Simulation summary

crystal & system & theory & remark & E_ads (negative for stable adsorption) [eV] \\
\hline
SiH2(NHtBu)2 adsorbed on amorphous SiO2 with 4.1 Si-CH3 per nm² & adsorbed as the whole molecule, 0.69 per square nanometre & RPBE-D3//r2SCAN+rVV10 & not checked against measurements; one small patch, and a learned potential made the glass & -0.72 \\